CdMg₂Se₂Te (Cmc2₁)
functional: GGA-PBEsol
conduction-band effective mass: 0.15 m_0

cobalt(III) chloride (CoCl₃) (R3̄), two-dimensional (2D) nanosheet, 1 layer
functional: DFT-LDA
remark: doubtful
conduction-band effective mass: 8.34 m_0

Cu₃Na₃P₂Se₂S₆ (P1)
functional: PBEsol+D3
conduction-band effective mass: 0.29 m_0

PbGeI₄ (C2/m), two-dimensional (2D) nanosheet, 4 layers
functional: rVV10
conduction-band effective mass: 0.23 m_0

LiNaTe (P4/nmm)
functional: r2SCAN meta-GGA
conduction-band effective mass: 0.46 m_0

CaLi₂I₄ (C2/m)
functional: HSE06 hybrid DFT
remark: doubtful
conduction-band effective mass: 0.74 m_0

Zr₃S₂Se₄ (C2/m), two-dimensional (2D) nanosheet, 2 layers
functional: rVV10
remark: doubtful
conduction-band effective mass: 0.43 m_0

LiH₂N (C2/c), two-dimensional (2D) nanosheet, 1 layer
functional: rVV10
remark: doubtful: two programs disagree under rVV10
conduction-band effective mass: 0.69 m_0

AgNa₄I₅ (R3̄m)
functional: r2SCAN+rVV10
remark: doubtful
conduction-band effective mass: 0.30 m_0

ordered Mg₀.₅Zn₀.₅Se (Pna2₁)
functional: PBEsol+U
conduction-band effective mass: 0.15 m_0

Sn5Ge3O8 (Pmm2)
functional: DFT-LDA
remark: doubtful: the gap is so narrow that the bands may be inverted
conduction-band effective mass: 0.25 m_0

ordered Hf₀.₅Ti₀.₅S₂ (C2/m)
functional: HISS
remark: doubtful
conduction-band effective mass: 0.63 m_0

Mo₂WSTeSe₄ (Cm)
functional: r2SCAN+rVV10
remark: doubtful
conduction-band effective mass: 0.61 m_0

barium thioaluminate (BaAl₂S₄) (I422)
functional: DFT-LDA
conduction-band effective mass: 0.52 m_0

InCaCsBr₆ (P312)
functional: GGA-PBEsol
conduction-band effective mass: 0.68 m_0

nickel chloride (NiCl₂) (P6₃mc), two-dimensional (2D) nanosheet, 2 layers
functional: rVV10
conduction-band effective mass: 1.25 m_0

SnMg₃SrN₄ (Cm)
functional: r2SCAN meta-GGA
conduction-band effective mass: 0.21 m_0

SnMg₄Te₄Se (Cm)
functional: vdW-DF2
conduction-band effective mass: 0.92 m_0

GaAlAu₂S₄ (I222)
functional: vdW-DF2
remark: doubtful
conduction-band effective mass: 0.63 m_0

AlInSeS (Pnma)
functional: HSE06 hybrid DFT
conduction-band effective mass: 0.24 m_0

Lu₃Y₂LaN₆ (C2/m)
functional: r2SCAN meta-GGA
remark: doubtful
conduction-band effective mass: 0.20 m_0

RuTiPb₂O₆ (Pm)
functional: r2SCAN meta-GGA
remark: doubtful: the gap is so narrow that the bands may be inverted
conduction-band effective mass: 2.17 m_0

Al₄AsPSb₂ (C2)
functional: rSCAN
conduction-band effective mass: 0.32 m_0

Cs3Ag2Cl3Br2 (I4/mmm)
functional: GGA-PBEsol
conduction-band effective mass: 0.30 m_0

gamma-PdCl2 (P21/c)
functional: HSE06 hybrid DFT
conduction-band effective mass: 0.70 m_0

Mg₄SiGeO₈ (F4̄3m)
functional: AM05
conduction-band effective mass: 0.36 m_0

SnHfS₃Se (Imm2)
functional: TASK
conduction-band effective mass: 0.48 m_0

SrLi₂Se₂ (P3̄m1)
functional: TPSS
conduction-band effective mass: 0.62 m_0

ZrMg₂O₄ (C2/m)
functional: AM05
conduction-band effective mass: 0.92 m_0

CdSnSCl2 (Cmcm), sheet, 2 layers
functional: HSE06 hybrid DFT
conduction-band effective mass: 0.48 m_0

orthorhombic silicon diphosphide (Pnma), two-dimensional (2D) nanosheet, 1 layer
functional: EV93
conduction-band effective mass: 0.27 m_0

lead(II) oxide (PbO) (Pnma), two-dimensional (2D) nanosheet, 4 layers
functional: r2SCAN+rVV10
remark: doubtful
conduction-band effective mass: 0.27 m_0